Calculations on Ba2Sb (space group I4/mmm, tetragonal) with r2SCAN+rVV10 yield a bulk modulus K of 26 GPa.
With r2SCAN, we obtain for Ba2CaMg9 (space group R-3m, rhombohedral) a bulk modulus K of 27 GPa.
Calculations on PdS2Se2 (space group P-1, triclinic) with r2SCAN yield a bulk modulus K of 41 GPa.
Calculations on Ag3Au2 (space group Immm) with r2SCAN yield a bulk modulus K of 123 GPa.